Within r²SCAN, a (11-20)-oriented surface of rhombohedral Rh3Cu (R-3m) (6.7-Å-thick slab) is found to have a N(E) within ~0.2 eV of E_F of 1.472 states/eV per atom.
HfTa2C2 (Immm) was studied in WC, where its N(E) within ~0.2 eV of E_F equals 0.297 states/eV per atom.
A (10-10)-oriented surface of hexagonal FeAl6Ge2 (P-62m) (17.5-Å-thick slab) was studied in HSE12, where its N(E) within ~0.2 eV of E_F equals 0.170 states/eV per atom.
A (110)-oriented surface of tetragonal ordered Ba0.75Ca0.25 (P4/mmm) (13.5-Å-thick slab) was studied in r2SCAN+SOC, where its N(E) within ~0.2 eV of E_F equals 1.512 states/eV per atom.
The (010) surface of NbTi5C6 (C2/m) (13.8 Å film) was studied in r2SCAN+SOC, where its N(E) within ~0.2 eV of E_F equals 0.277 states/eV per atom.
The (110) surface of Ti2MoNi (P4/mmm) (8.7 Å film) was studied in optB88-vdW, where its N(E) within ~0.2 eV of E_F equals 1.067 states/eV per atom.
Within HSE06+D3(BJ), a sheet of TiTe (P4/nmm) (1 layer) is found to have a N(E) within ~0.2 eV of E_F of 0.554 states/eV per atom.
Ca2IrPdZn (Imm2) was studied in GGA-PBEsol, where its N(E) within ~0.2 eV of E_F equals 0.373 states/eV per atom.